First-principles data

## pristine (100) surface of TiN, reaction Ru(chd)(CO)3 → Ru(chd)(CO)2* + CO* (Ru(chd)(CO)3 = tricarbonyl(1,3-cyclohexadiene)ruthenium) at a full inhibitor layer of butylphosphonic acid (bound by BuPO3H2 → PC4H10O3* + ½ H2; 5.6 per nm²), less one molecule per cell,, A = 1.78 nm², P = 10 Pa
transition-state theory on r²SCAN+rVV10 results
remark: not checked against measurements; from a constrained structure, not a true saddle; the final products' energy is unknown; with estimated vibrations
log10(r_net / s⁻¹) per site at 150 °C, competing reactions neglected: -46.2
log10(r_net / s⁻¹) per site at 250 °C, competing reactions neglected: -37.9
log10(r_net / s⁻¹) per site at 350 °C, competing reactions neglected: -32.3

## amorphous Si₃N₄, surface groups: 4.3 NH₂/nm² + 4.3 NH/nm², reaction [C4H7O2]* + Mo(CO)6 → [C4H7O2]Mo(CO)5* + CO at a full inhibitor layer of butanoic acid (bound by nPrCOOH + NH2* → C4H7O2* + NH3; 4.3 per nm²), less one molecule per cell,, A = 1.16 nm², P = 10 Pa
transition-state theory on optB88-vdW//r²SCAN+rVV10 results
remark: not checked against measurements; its edge-sharing tetrahedra may be unusually reactive; one patch of a glass that a learned potential made; the slab has a lower form; with estimated vibrations
log10(r_net / s⁻¹) per site at 150 °C, competing reactions neglected: -7.1
log10(r_net / s⁻¹) per site at 250 °C, competing reactions neglected: -5.8
log10(r_net / s⁻¹) per site at 350 °C, competing reactions neglected: -4.9